Calculated properties

Compound  Space group  System  Method  Remark  Result  measured
In5GaPSb2As3  Cm  -  HSE06  doubtful: it includes the strain energy of another functional's geometry  excess enthalpy over a mechanical mixture of Cm In5GaPSb5 and Cm In5GaPAs5 12.00 meV atom⁻¹  -
r-BN  R3m  sheet, 2 layers  rev-vdW-DF2  -  cleaving energy 0.38 J m⁻²  -
Al4P3Sb  P1  Ga_Al (site 1 of 4), 1 in every 16 substituted  HSE06@PBE  -  calculated largest spacing between adjacent energy levels near the Fermi level 1.315 eV; calculated HOMO-LUMO gap 1.315 eV  -
CaSc2Te2Se2  P2/m  -  PBE  -  harmonic mean of the directional hole effective masses 0.244 m_0  -
δ-HfN  -  Nb_Hf, 1 in every 27 substituted  PBE  doubtful  substitutional energy 1.28 eV  -
BiSbSeTe2  R3m  sheet, 1 layer  PBEsol+D3  doubtful: it includes the strain energy of another functional's geometry  E_f -0.14 eV per atom  -
MoReS4  Pm  sheet, 4 layers  PBE+D3(BJ)  -  DOS near E_F (about ±0.2 eV) 0.470 states/eV per atom  -
TaWN2  Pmm2  F_N (next to 4 Ta and 2 W), F doping level: 12.5%  PW91  -  DOS near E_F (about ±0.4 eV) 0.383 states/eV per atom  -
Ga-I (010)  -  slab thickness = 7.6 Å  PBEsol  -  work function 4.43 eV  Ga (Cmce): work function 4 eV
GeBiSbS4  R3m  two-dimensional structure, 2 layers thick  rev-vdW-DF2  -  average nearest-neighbor distance ⟨d_NN⟩ 2.712 Å; vertical distance between the top and bottom atoms 22.12 Å; average interlayer spacing 12.40 Å  -
TiCo2Hg (110)  Fm-3m  slab thickness = 8.6 Å  RPBE  -  work function 3.57 eV  -
delta-AuSn  P63/mmc  -  r2SCAN  -  DOS near E_F (about ±0.2 eV) 0.307 states/eV per atom; average Fermi velocity 11.86 10⁵ m/s  -
Nb2W2S3Se5  P3m1  -  r2SCAN  doubtful  DOS near E_F (about ±0.4 eV) 0.349 states/eV per atom  -
Cd2SSe  R-3m  (11-20) surface, 7.9 Å film  LDA  doubtful: it includes the strain energy of another functional's geometry  surface formation energy 0.78 J m⁻²  -
SnGeO4  P21/c  -  rigid-ion Morse (force field)  -  cell volume per atom 10.6 Å³/atom  -
Mg4CdS5 (100)  I-4m2  slab thickness = 8.1 Å  PBEsol  -  surface formation energy 0.58 J m⁻²  -